DFT results

| Crystal | Space group | Method | Shear modulus G [GPa] | E [GPa] |
|---|---|---|---|---|
| FePd15Cu4 | P4/mmm | r²SCAN | 56 | 151 |